Computed values

Hf2Ta3VC6 (space group P3m1, no. 156); PBEsol; mean density of states in a window of roughly ±0.4 eV centred on EF 0.304 states/eV per atom